Relaxed structures from a DFT study of Si on Ga's site next to Si on Ga's site in GaP (F-43m)

They can include metastable forms, forms that only their symmetry keeps from distorting, and reference structures, such as a clean host or a free molecule. Many lattices were held, and may come from another functional. Learned potentials proposed many of the starting structures, and made any amorphous part.

A supercell with the defect (30 Ga, 32 P and 2 Si atoms), relaxed in r2SCAN:
64
Lattice="0 0 10.9039 0 10.9039 0 -10.9039 0 0" pbc="T T T"
Ga -8.192 2.726 0.003
Ga -2.691 2.691 0.027
Ga -0.029 10.819 0.028
Ga -5.443 10.863 0.024
Ga -2.647 8.242 0.051
P -6.853 4.143 1.335
P -4.061 6.802 1.323
P -9.538 1.337 1.352
P -4.107 1.357 1.431
P -1.361 4.088 1.369
P -9.563 6.831 1.361
P -6.826 9.512 1.37
P -1.475 9.681 1.455
Ga -0.067 8.251 2.639
Ga -0.012 2.692 2.695
Ga -5.504 2.799 2.695
Ga -8.227 5.463 2.724
Ga -2.735 5.456 2.732
Ga -5.495 8.071 2.667
Ga -8.192 10.878 2.734
Si -3.364 0.506 3.396
P -6.799 1.367 4.088
P -1.412 1.382 4.127
P -9.551 4.047 4.083
P -4.101 4.1 4.094
P -6.843 6.796 4.1
P -1.335 6.817 4.06
P -4.126 9.406 4.09
P -9.563 9.527 4.077
Si -5.156 0.224 5.17
Ga -10.872 5.475 5.444
Ga -8.193 2.71 5.487
Ga -2.709 2.803 5.499
Ga -5.46 5.454 5.459
Ga -2.68 8.106 5.489
Ga -8.125 8.257 5.457
Ga -0.014 10.876 5.452
P -6.689 9.705 6.681
P -9.562 1.35 6.826
P -4.085 1.38 6.809
P -6.816 4.077 6.828
P -1.336 4.147 6.847
P -9.497 6.845 6.794
P -4.102 6.806 6.839
P -1.366 9.524 6.83
Ga -5.47 8.255 8.121
Ga -8.135 10.883 8.143
Ga -5.483 2.705 8.208
Ga -0.008 2.729 8.187
Ga -8.179 5.463 8.174
Ga -2.726 5.462 8.22
Ga -10.882 8.161 8.181
Ga -2.734 10.888 8.197
P -1.349 1.343 9.545
P -9.54 4.09 9.538
P -6.8 6.845 9.499
P -9.518 9.54 9.517
P -6.816 1.344 9.578
P -4.084 4.043 9.56
P -1.358 6.828 9.557
P -4.081 9.523 9.556
Ga -10.902 5.455 10.9
Ga -5.446 5.468 10.865
Ga -8.187 8.163 10.882

A supercell with the defect (30 Ga, 32 P and 2 Si atoms), relaxed in HSE06:
64
Lattice="0 0 10.9039 0 10.9039 0 -10.9039 0 0" pbc="T T T"
Ga -8.189 2.726 0.003
Ga -2.689 2.69 0.027
Ga -0.028 10.816 0.028
Ga -5.442 10.859 0.024
Ga -2.641 8.245 0.053
P -6.849 4.14 1.338
P -4.057 6.805 1.324
P -9.538 1.338 1.351
P -4.102 1.352 1.43
P -1.361 4.089 1.368
P -9.561 6.831 1.36
P -6.827 9.513 1.369
P -1.479 9.69 1.458
Ga -0.069 8.253 2.632
Ga -0.011 2.693 2.693
Ga -5.498 2.791 2.699
Ga -8.223 5.462 2.724
Ga -2.733 5.456 2.733
Ga -5.489 8.078 2.668
Ga -8.193 10.878 2.734
Si -3.386 0.54 3.419
P -6.799 1.361 4.091
P -1.411 1.38 4.123
P -9.551 4.048 4.083
P -4.101 4.099 4.093
P -6.839 6.798 4.098
P -1.336 6.82 4.058
P -4.124 9.426 4.092
P -9.564 9.526 4.074
Si -5.186 0.204 5.199
Ga -10.876 5.474 5.443
Ga -8.193 2.71 5.485
Ga -2.713 2.796 5.495
Ga -5.459 5.452 5.459
Ga -2.682 8.109 5.486
Ga -8.127 8.255 5.453
Ga -0.014 10.874 5.451
P -6.689 9.708 6.677
P -9.564 1.35 6.823
P -4.091 1.374 6.805
P -6.816 4.077 6.827
P -1.34 4.144 6.844
P -9.497 6.845 6.793
P -4.101 6.806 6.837
P -1.367 9.524 6.829
Ga -5.464 8.255 8.119
Ga -8.135 10.888 8.143
Ga -5.481 2.705 8.208
Ga -0.008 2.729 8.186
Ga -8.177 5.462 8.174
Ga -2.725 5.461 8.22
Ga -10.882 8.161 8.181
Ga -2.734 10.888 8.197
P -1.348 1.343 9.544
P -9.539 4.09 9.537
P -6.797 6.845 9.497
P -9.517 9.539 9.514
P -6.814 1.343 9.578
P -4.083 4.044 9.56
P -1.358 6.828 9.556
P -4.079 9.523 9.555
Ga -10.9 5.456 10.899
Ga -5.445 5.467 10.868
Ga -8.186 8.161 10.882

A supercell with the defect (30 Ga, 32 P and 2 Si atoms), relaxed in PBEsol:
64
Lattice="0 0 10.9039 0 10.9039 0 -10.9039 0 0" pbc="T T T"
Ga -8.188 2.729 0.001
Ga -2.687 2.695 0.023
Ga -0.033 10.817 0.031
Ga -5.442 10.858 0.021
Ga -2.64 8.248 0.056
P -9.534 1.338 1.346
P -6.849 4.141 1.339
P -4.055 6.802 1.32
P -4.094 1.348 1.418
P -1.356 4.09 1.37
P -9.564 6.835 1.361
P -6.824 9.511 1.37
P -1.499 9.71 1.472
Ga -0.075 8.26 2.629
Ga -10.903 2.695 2.693
Ga -5.49 2.784 2.692
Ga -8.225 5.465 2.723
Ga -2.733 5.455 2.732
Ga -5.491 8.066 2.666
Ga -8.192 10.879 2.733
Si -3.379 0.544 3.423
P -6.798 1.362 4.089
P -1.393 1.386 4.121
P -9.549 4.053 4.083
P -4.099 4.095 4.09
P -6.841 6.794 4.098
P -1.336 6.824 4.054
P -4.134 9.416 4.088
P -9.566 9.526 4.072
Si -5.218 0.173 5.23
Ga -10.878 5.477 5.443
Ga -8.132 8.251 5.447
Ga -8.191 2.712 5.483
Ga -2.711 2.791 5.486
Ga -5.457 5.449 5.457
Ga -2.685 8.113 5.484
Ga -0.009 10.877 5.452
P -6.698 9.701 6.686
P -9.561 1.354 6.824
P -4.089 1.374 6.804
P -6.813 4.076 6.828
P -1.342 4.145 6.842
P -9.497 6.845 6.793
P -4.101 6.805 6.836
P -1.365 9.527 6.829
Ga -5.461 8.249 8.124
Ga -5.476 2.704 8.208
Ga -0.008 2.733 8.184
Ga -8.178 5.461 8.172
Ga -2.722 5.464 8.22
Ga -10.882 8.163 8.18
Ga -8.142 10.895 8.15
Ga -2.734 10.891 8.197
P -1.344 1.345 9.543
P -9.539 4.091 9.537
P -6.8 6.846 9.498
P -9.52 9.542 9.518
P -6.812 1.346 9.579
P -4.083 4.047 9.559
P -1.357 6.832 9.559
P -4.077 9.52 9.554
Ga -10.9 5.457 10.9
Ga -5.445 5.467 10.866
Ga -8.187 8.165 10.883

A supercell with the defect (30 Ga, 32 P and 2 Si atoms), relaxed in RPBE:
64
Lattice="0 0 10.9039 0 10.9039 0 -10.9039 0 0" pbc="T T T"
Ga -8.188 2.729 0.001
Ga -2.684 2.691 0.027
Ga -0.038 10.815 0.038
Ga -5.44 10.857 0.022
Ga -2.638 8.258 0.066
P -9.532 1.335 1.347
P -6.85 4.145 1.337
P -4.052 6.799 1.318
P -4.091 1.342 1.424
P -1.355 4.089 1.373
P -9.57 6.841 1.362
P -6.824 9.51 1.371
P -1.518 9.732 1.492
Ga -0.084 8.269 2.627
Ga -0.003 2.689 2.692
Ga -5.495 2.784 2.689
Ga -8.232 5.466 2.724
Ga -2.734 5.453 2.735
Ga -5.491 8.062 2.663
Ga -8.19 10.877 2.735
Si -3.38 0.529 3.417
P -6.794 1.356 4.093
P -1.402 1.373 4.115
P -9.55 4.046 4.084
P -4.1 4.09 4.09
P -6.842 6.792 4.101
P -1.334 6.821 4.054
P -4.13 9.411 4.086
P -9.565 9.524 4.073
Si -5.195 0.186 5.207
Ga -10.874 5.478 5.442
Ga -8.189 2.709 5.485
Ga -2.708 2.79 5.49
Ga -5.456 5.447 5.456
Ga -2.682 8.108 5.485
Ga -8.123 8.259 5.451
Ga -0.011 10.875 5.45
P -6.683 9.718 6.671
P -9.563 1.352 6.824
P -4.092 1.369 6.801
P -6.814 4.076 6.829
P -1.34 4.148 6.844
P -9.494 6.849 6.792
P -4.102 6.804 6.837
P -1.367 9.526 6.829
Ga -5.466 8.258 8.114
Ga -8.137 10.892 8.145
Ga -5.478 2.702 8.206
Ga -0.009 2.733 8.183
Ga -8.178 5.463 8.173
Ga -2.726 5.465 8.225
Ga -10.883 8.164 8.18
Ga -2.736 10.891 8.196
P -1.344 1.343 9.543
P -9.539 4.091 9.537
P -6.797 6.849 9.494
P -9.52 9.543 9.519
P -6.812 1.343 9.58
P -4.08 4.039 9.56
P -1.358 6.836 9.563
P -4.077 9.518 9.554
Ga -10.901 5.457 10.899
Ga -5.444 5.467 10.86
Ga -8.186 8.164 10.882
